At the r2SCAN level, CsCdTlP2 (C2/m) shows an avg. NN distance at the Tl site (6 neighbors) of 3.064 angstrom. According to r2SCAN, Ag₂BiTlSe₄ (C2/m, no. 12) has an avg. NN distance at the Tl site (6 neighbors) of 2.950 angstrom.